Formula & Space group & Case & Method & Result & experimental value \\
\hline
Ti₂NbNi & No. 65 & - & HSEsol & calculated E_gap 0.00 eV & - \\
KNaTa2O6 & Fm-3m & -1.5% biaxial strain in the (001) plane & DFT-r2SCAN & mean atomic volume 12.2 Å³ per atom & - \\
D019 Mn₃Ge & - & +2.4% (0001) biaxial strain & WC & magnetic moment per atom 2.23 μB/atom & unstrained Mn3Ge (D0_22, I4/mmm): saturation moment per atom = 0.23 μB (298 K, composition Mn3.4Ge) \\
Ca₂SrBr₆ & No. 189 & - & r²SCAN+SOC & formation energy -2.38 eV atom⁻¹ & - \\